Simulation summary

We ran r²SCAN on TaN [P-6m2] (WC-type structure, in tension along [2-1-10], other stresses relaxed) and found that its d(Ta–N) of the most stretched bond at tensile strain ε = 27.5% is 2.445 angstrom.